## Cr<sub>2</sub>Ta<sub>3</sub> (I4/mmm)
r²SCAN+rVV10 results
remark: doubtful: it includes the strain energy of another functional's geometry
enthalpy of formation: 0.09 eV per atom

## RhCsS<sub>2</sub> (R-3m)
r²SCAN results
enthalpy of formation: -0.87 eV per atom

## CuPd<sub>2</sub>Hf (Pmmn)
BEEF-vdW results
enthalpy of formation: -0.60 eV per atom

## ZrVSe4 (P2/m)
PET-OMat-S (machine-learned potential) results
remark: doubtful: it includes the strain energy of another functional's geometry
enthalpy of formation: -0.96 eV per atom

## In<sub>8</sub>N<sub>4</sub>P<sub>2</sub>SbAs (Cm)
HSE results
enthalpy of formation: 0.15 eV per atom

## copper(I) dicyanamide (Cmcm)
r²SCAN+D3(BJ) results
enthalpy of formation: 0.30 eV per atom

## AgScCs<sub>2</sub>Cl<sub>6</sub> (Fm-3m)
r²SCAN results
enthalpy of formation: -2.09 eV per atom

## NiLiNa<sub>2</sub>H<sub>6</sub> (Fm-3m)
GGA-PBEsol results
enthalpy of formation: -0.23 eV per atom

## ZnLi<sub>3</sub>Ir<sub>8</sub>Ge<sub>4</sub> (I4/mmm)
PET-OMAD-S (machine-learned potential) results
enthalpy of formation: -0.24 eV per atom

## InY<sub>3</sub>N<sub>2</sub> (P6<sub>3</sub>/mmc)
GGA-PBEsol results
enthalpy of formation: -1.43 eV per atom

## SnIn<sub>2</sub>Co<sub>2</sub>Sb (R3m)
MACE-MPA-0 (machine-learned potential) results
enthalpy of formation: -0.03 eV per atom

## Bi<sub>2</sub>Cd<sub>6</sub>Ti<sub>15</sub>As (Fmmm)
rev-vdW-DF2 results
remark: doubtful: it includes the strain energy of another functional's geometry
enthalpy of formation: -0.10 eV per atom